Formula	Space group	System	Theory	Remark	Ionization potential [eV]	lab value
Br1 Cr1 S1	Pmmn	two-dimensional crystal, 2 layers	rev-vdW-DF2	-	5.88	-
hexagonal CdTe	P63mc	(10-10) facet, 15.7 Å film	DFT-PBE	-	5.17	CdTe (F-43m): ionisation energy = 5.8 eV
Sb3 Sc1 Te6	-	two-dimensional crystal	HSEsol	-	5.55	-
Cu1 Na1 Se1	P4/nmm	(100) facet, 6.0 Å film	DFT-r2SCAN	-	3.59	-
ordered In0.4Al0.6P0.2As0.8	Imm2	(010) facet, 8.2 Å film	DFT-PBEsol	-	5.14	-
ordered Si0.5Ge0.5	P3m1	(11-20) facet, 7.9 Å film, hydrogen-capped	DFT-PBEsol	-	4.55	-
ordered InTe0.25Se0.5S0.25	Pm	two-dimensional crystal, 1 layer	LAK	doubtful	6.14	-
ordered BiSbSe0.5Te2.5	-	two-dimensional crystal	PBE0@PBE	doubtful	5.71	-
thortveitite (Sc2Si2O7)	-	(110) facet, 10.2 Å film	DFT-PBE	-	7.23	-
2H-WTe2	P63/mmc	sheet, 2 layers	vdW-DF-cx	-	4.79	-
hexagonal Rb3Sb	P63/mmc	(0001) surface, 16.7 Å film	HSE06@PBE	-	2.45	Rb3Sb (P63/mmc): ionisation energy = 2.2 eV (film, effective photoemission threshold of photocathode)
ordered Sn0.5Ge0.5O2	I41md	(110) facet, 9.4 Å film	DFT (LDA)	-	8.25	-